- Ge₇Si₆C (space group R3m), at 12 GPa: GFN1-xTB (tight binding) average DOS within approximately ±0.4 eV of the Fermi level 0.108 states/eV per atom
- WSb₂ (space group Pnnm): r²SCAN+rVV10 average DOS within approximately ±0.4 eV of the Fermi level 0.687 states/eV per atom
- AgInSe2 (space group R3m), Pm order with 50% unlike pairs: HSE06 average DOS within approximately ±0.4 eV of the Fermi level 0.083 states/eV per atom
- SnC9Si2 (space group P-4m2), +3.6% uniaxial strain along [110]: PBEsol average DOS within approximately ±0.4 eV of the Fermi level 0.063 states/eV per atom, energy difference ΔE with respect to the unstrained lattice 12.28 meV per atom, uniaxial stress (tension positive) 13.38 GPa
- W₅CoRu₅Pt (space group Imm2), at the lattice parameters of Nb₅CoRu₅Pt: PBEsol average DOS within approximately ±0.4 eV of the Fermi level 0.996 states/eV per atom, spin polarization ratio near the Fermi energy -4.05 %, highest spin magnetic moment among all atomic sites 0.947 Bohr magnetons
- TiNiAl6 (space group C2): vdW-DF3-opt2 average DOS within approximately ±0.4 eV of the Fermi level 0.413 states/eV per atom
- La₂Cu₂O₅ (space group Pbam), (001)-plane biaxial strain: +2.4%: HSE12s+SOC average DOS within approximately ±0.4 eV of the Fermi level 0.191 states/eV per atom
- CoNi2Al8 (space group P-1): HSE06 average DOS within approximately ±0.4 eV of the Fermi level 0.264 states/eV per atom